1. amorphous InGaZnO4 of low density (4.75 g/cm³), O atom (neighbours Ga at 1.82 Å (which has 3 O), Zn at 1.96 Å (4 O), In at 2.06 Å (4 O); 2.75 Å from the defect) at an O vacancy holding one H (charge 0; as H on metal; the missing O was bonded to 2 In and 1 Ga; nearest metals Ga at 1.8 Å, In at 2.2 Å, In at 2.4 Å, Ga at 3.3 Å and Zn at 3.3 Å): DFT (r2SCAN) (remark: not checked against measurements; a learned potential made the glass; it may ionize in a larger cell; this form is never the stable one in HSE06) isotropic ¹⁷O hyperfine coupling -66.6 MHz, principal ¹⁷O hyperfine value (smallest in size) -60.3 MHz, principal ¹⁷O hyperfine value (middle in size) -61.0 MHz, principal ¹⁷O hyperfine value (largest in size) -78.6 MHz